Simulation summary

Calculations on the Pd interstitial in indium monophosphide (InP) with DD-RSH-CAM yield a distance between Pd and its nearest neighbor P in the 0 charge state of 2.47 angstrom.